First-principles data

interstitial Si near the interface of SiO2 on Si(001) (model 3), 0.2 Å into the amorphous SiO2 from interface 1, bonded to 2 O + 2 Si at charge +2, bonded to 1 O + 2 Si at charge 0; DFT (r2SCAN) (remark: one site in one model; one charge is only metastable; the defect moves or rebonds away from this site; its depth differs with its charge; the same calculation in HSE06 missed its lab check); transition level above valence band of Si (+2/+1) -0.87 eV; transition level above valence band of Si (+1/0) -0.07 eV
an O vacancy with added H near the interface of HfO2/SiO2 on Si(001) (model 2), 0.0 Å into the Si from interface 1, the upper (001) face of Si against SiO2; TASK (remark: one site in one model; a metastable level in HSE06; the same calculation in HSE06 missed its lab check); transition level above valence band of Si (+1/0) 0.84 eV; transition level above valence band of Si (0/-1) 0.33 eV
P on Si's site with added H near the interface of Si4O5N2 on Si(001), 7.7 Å into the Si from interface 1; TASK (remark: one site in one model; one charge is only metastable; its depth differs with its charge; the same calculation in HSE06 missed its lab check); transition level above valence band of Si (+1/0) -0.13 eV
H interstitial near the Si(001) interface with Si<sub>3</sub>N<sub>4</sub>, 0.4 Å into the amorphous Si3N4 from interface 1, bonded to 1 N at charge +1, bonded to 1 Si at charge -1; DFT (r2SCAN) (remark: one site in one model; a metastable level in HSE06; its rebonding leaves an atom further out short of a bond; the same calculation in HSE06 missed its lab check); transition level above valence band of Si (0/-1) 0.15 eV